Q: What does HSE06 give for a neutral S vacancy (site 3 of 6) in MgCdZn4S6 in P3m1 (36-atom cell, from the pure elements)?
A: The defect formation energy is 4.1 eV.

Task: estimate the r2SCAN result for the (0001) face of rhombohedral NbMo<sub>3</sub> in R-3m, rhombohedral (3.7 Å film).
Answer: work function 3.8 eV

Q: What does LDA give for a P<sub>Se</sub> center (next to 1 Ga and 3 V) in rhombohedral V<sub>3</sub>CoGaSe<sub>8</sub> in R3m, rhombohedral (1 in 16) (remark: doubtful: the average over energy may be far from the value at the Fermi level itself, and can even change the other way)?
A: The density of states within about 0.4 eV of the Fermi level is 0.560 states/eV per atom and the spin polarisation near the Fermi level is -1.82 %.

Task: estimate the PBEsol result for the (100) face of orthorhombic TaNbMo<sub>2</sub> in Cmm2, orthorhombic (9.5 Å film).
Answer: work function 3.9 eV

Q: What does r2SCAN give for a P<sub>O</sub> center (site 2 of 2) in red lead (Pb<sub>3</sub>O<sub>4</sub>) (1 in 16)?
A: The net spin moment of the cell is 0.999 μB and the largest spin moment on one atom is 0.339 μB.

Q: What does PBEsol give for a neutral Ti<sub>i</sub> center in tetragonal HfTi<sub>4</sub>N<sub>4</sub> in I4/m, tetragonal (36-atom cell)?
A: The density of states within about 0.4 eV of the Fermi level is 0.484 states/eV per atom.

Task: estimate the PET-MAD-S 1.6 (machine-learned potential) result for orthorhombic InGa<sub>5</sub>Sb<sub>3</sub>Bi<sub>3</sub> in Pmm2, orthorhombic.
Answer: elastic Debye temperature 205.0 K

Q: What does PBEsol give for tetragonal Cr<sub>4</sub>NiGaS<sub>8</sub> in I-4m2, tetragonal?
A: The density of states within about 0.4 eV of the Fermi level is 0.440 states/eV per atom, the spin polarisation near the Fermi level is 57.39 % and the largest spin moment on one atom is 2.587 μB.

Task: estimate the mBEEF result for a La<sub>Sc</sub> center in cubic ScRuNiZn in F-43m, cubic (1 in 8).
Answer: density of states within about 0.4 eV of the Fermi level 0.552 states/eV per atom

Task: estimate the WC result for cubic BaFeO<sub>3</sub> in Pm-3m, cubic.
Answer: density of states within about 0.4 eV of the Fermi level 0.243 states/eV per atom, spin polarisation near the Fermi level -21.25 % and largest spin moment on one atom 2.699 μB

Q: What does r2SCAN+rVV10 give for a N<sub>O</sub> center (next to 3 Al and 1 Mg) in rhombohedral Mg<sub>2</sub>GaAl<sub>3</sub>O<sub>8</sub> in R3m, rhombohedral (1 in 32)?
A: The net spin moment of the cell is 1 μB and the largest spin moment on one atom is 0.605 μB.

Q: What does HSE06 give for tetragonal Zr<sub>4</sub>Ru in I4/m, tetragonal (remark: doubtful: it includes the strain energy of another functional's geometry)?
A: The energy of formation is -0.3 eV/atom.